First-principles data

| compound | symmetry | case | functional | remark | result |
|---|---|---|---|---|---|
| PtAl | P2₁3 | randomly placed Al atoms on Pt sites, defect-to-lattice-site ratio 6.2:100, corresponding to 12% of the platinum positions | GGA-PBEsol | - | density 11.4 g/cm³; volume change from the perfect crystal with as many sites (uncertain by 0.5 points or more) 1.9 % |
| solid W(dmamp)2(NtBu)2 | - | molecular crystal, space group P-1, Z = 2 in the primitive cell | rev-vdW-DF2 | - | density 1.479 g/cm³; lowest optical phonon wavenumber at Γ 27 cm-1 |
| solid Zr(C8H16NO)4 (C8H16NO has SMILES CC(C)N=C([O-])C(C)(C)C) | - | molecular crystal, space group Cc, 2 formula units per primitive cell | rev-vdW-DF2 | - | density 1.221 g/cm³; lattice constant along the unique axis 14.983 Å; lowest optical phonon wavenumber at Γ 20 cm-1 |
| ZrO₂ (polar orthorhombic, No. 29) doped with La on 12.5% of cation sites and F on 6.25% of anion sites | - | zero external stress, random alloy modelled by one Zr₂₈La₄O₆₀F₄ SQS | r2SCAN+rVV10 | - | density 6.038 g/cm³; effective polar phonon frequency 285 cm-1 |
| wurtzite Al0.67Sc0.33N with La on 12.5% of the cation sites | - | stress-free, one quasi-random Al26Sc16La6N48 cell | r2SCAN+rVV10 | - | density 4.003 g/cm³; effective polar phonon frequency (perpendicular to c) 509 cm-1; effective polar phonon frequency (along c) 426 cm-1 |
| Ta2N | P-3m1 | randomly placed O atoms on N sites, 12.1 per 100 lattice sites, or 36% of the N sites | GGA-PBEsol | a cell changed shape, which a film might not allow | density 16.0 g/cm³; volume change from the perfect crystal with as many sites (uncertain by 0.5 points or more) -1.0 % |
| solid In(C13H20N2O2)Cl (C13H20N2O2 has SMILES CC([O-])=CC(C)=NCCCN=C(C)C=C(C)[O-]) | - | molecular crystal, space group P-1, Z = 4 in the primitive cell | rev-vdW-DF2 | - | density 1.711 g/cm³ |
| TiSi | Pnma | antisite disorder, LRO parameter 0.90, ordered = 1, random = 0 | GGA-PBEsol | - | density 4.29 g/cm³; volume change from the perfect crystal with as many sites (uncertain by 0.5 points or more) 1.3 % |
| LiAl | Fd-3m | antisite disorder, long-range order parameter 0.75, where 1 is ordered and 0 random | GGA-PBEsol | - | density 1.75 g/cm³; volume change from the perfect crystal with as many sites (uncertain by 0.5 points or more) 1.0 % |
| polar orthorhombic (Pca21) HfO₂ with Ce on 6.25% of the cation sites | - | (111) thin film under +1% biaxial strain, one quasirandom Hf₃₀Ce₂O₆₄ supercell | r2SCAN+rVV10 | - | density 10.154 g/cm³; effective polar phonon frequency 293 cm-1 |
| W₈₀O₂₀ as a non-crystalline solid | - | quenched from the melt | GGA-PBEsol | a learned potential made the glass | density 17.2 g/cm³ |
| tetragonal (P42/nmc) Hf0.5Zr0.5O2 with Sc on 12.5% of the cation sites and compensating vacancies on 3.12% of the O sites | - | clamped to the polar phase's (001) plane at 0% biaxial strain, in its own lowest orientation, one quasi-random Hf14Zr14Sc4O62 cell | r2SCAN+rVV10 | - | density 7.724 g/cm³; effective polar phonon frequency 184 cm-1 |
| Hf₀.₅Zr₀.₅O₂ in the tetragonal P42/nmc phase with 6.25% titanium substitution on the cation sublattice | - | +2% biaxial strain relative to the polar phase's (111) plane, lowest-energy orientation for this phase, one Hf₁₅Zr₁₅Ti₂O₆₄ SQS cell | r2SCAN+rVV10 | the tetragonal cell is distorted, and is tetragonal only on average | density 7.959 g/cm³; effective polar phonon frequency 209 cm-1 |
| polar orthorhombic HfO₂ containing Si on 6.25% of cation sites and uncompensated V_O on 3.12% of O sites | - | zero external stress, random alloy modelled by one Hf₃₀Si₂O₆₂ SQS | r2SCAN+rVV10 | - | density 10.229 g/cm³; effective polar phonon frequency 308 cm-1 |
| polar Pca2₁ HfO₂ containing Ba on 3.12% of cation sites together with compensating O-site vacancies on 1.56% of O sites | - | (001) thin film under -2% biaxial strain, one quasirandom Hf₃₁BaO₆₃ supercell | r2SCAN+rVV10 | - | density 10.656 g/cm³; effective polar phonon frequency 323 cm-1 |
| P21/c phase of Hf₀.₅Zr₀.₅O₂ | - | +2% biaxial strain relative to the polar phase's (011) plane, lowest-energy orientation for this phase, one Hf₁₆Zr₁₆O₆₄ SQS cell | r2SCAN+rVV10 | - | density 8.388 g/cm³; effective polar phonon frequency 333 cm-1 |
| monoclinic (P21/c) HfO2 with Al on 12.5% of the cation sites and compensating vacancies on 3.12% of the O sites, with the dopants clustered on neighbouring sites | - | variable-cell relaxation to zero stress, Hf₂₈Al₄O₆₂ supercell | r2SCAN+rVV10 | - | density 9.441 g/cm³; effective polar phonon frequency 346 cm-1 |
| t-HfO₂:Ga (P42/nmc) with 18.8% Ga on the cation sublattice and 4.69% charge-compensating V_O on the O sublattice | - | zero external stress, random alloy modelled by one Hf₂₆Ga₆O₆₁ SQS | r2SCAN+rVV10 | the tetragonal cell is distorted, and is tetragonal only on average | density 9.581 g/cm³; effective polar phonon frequency 279 cm-1 |
| ZrO₂ in the tetragonal P42/nmc phase with 6.25% cerium substitution on the cation sublattice | - | -3% biaxial strain relative to the polar phase's (001) plane, lowest-energy orientation for this phase, one Zr₃₀Ce₂O₆₄ SQS cell | r2SCAN+rVV10 | - | density 6.296 g/cm³; effective polar phonon frequency 241 cm-1 |